Computed values

r²SCAN+rVV10 run on α-cristobalite SiO2(101) with 4.9 single silanols per nm², reaction O-MoOCl3* + H2O → O-MoCl3(OH)2* (addition across a double bond; following O-H* + MoOCl4 → O-MoOCl3* + HCl; the grafted Mo is bonded to one O of the surface), 1.63 nm² cell finished: zero-point correction to the activation barrier (from the adsorbed state) = -0.12 eV, zero-point correction to the transition-state energy (relative to the separated reactants) = 0.00 eV, zero-point correction to the adsorption energy before reaction = 0.13 eV, zero-point correction to the reaction energy (from the separated reactants to the product) = 0.07 eV